Within HSEsol, tetragonal ordered Rb₀.₈K₀.₂I (I4/mmm) is found to have a calculated energy band gap of 4.7 eV. Within HSE06 hybrid DFT, the (100) face of tetragonal KInTe₂ (I4/mcm) (8.6 Å thick layer) is found to have a calculated energy band gap of 2.4 eV. A thin (010)-oriented layer of Hf₂NiGeSi (thickness ≈ 8 Å, indices referred to the ordered cell, Pd substituted for the outermost Ge) was studied in HSE06 hybrid DFT, where its calculated energy band gap equals 0.0 eV. The (100) face of tetragonal La₆ZnIn (I4/mmm) (7.9 Å thick layer) was studied in DFT (PBEsol), where its calculated energy band gap equals 0.0 eV. The (010) face of monoclinic ordered Ga₀.₈Al₀.₂As₀.₂Sb₀.₈ (Cm) (6.4 Å thick layer) was studied in HSE06 hybrid DFT, where its calculated energy band gap equals 0.6 eV. Within HSE06 hybrid DFT, monoclinic La₃ScAs₄Te₄ (Pm) is found to have a calculated energy band gap of 0.4 eV. Within SCAN, orthorhombic MgLa₂ (Fmmm) is found to have a calculated energy band gap of 0.0 eV. The (10-10) surface of LiInSe2 (R-3m) (6.7 Å film) was studied in DFT (PBEsol), where its calculated energy band gap equals 1.2 eV. In the lab, bulk LiInSe2 (Pna21) shows a band gap of 2.86 eV. orthorhombic La₄Lu₂IrTe₂ (Amm2) was studied in DFT (PBEsol), where its calculated energy band gap equals 0.0 eV. The (112̄0) face of rhombohedral BaZn₂Al (R3̄m) (8.8 Å thick layer) was studied in HSE06 hybrid DFT, where its calculated energy band gap equals 0.0 eV. Within HSE06 hybrid DFT, Pd5AuAs (P4/mmm) is found to have a calculated energy band gap of 0.0 eV. Within HSE06 hybrid DFT, the (100) surface of K5H4F (Immm) (5.9 Å film) is found to have a calculated energy band gap of 3.4 eV.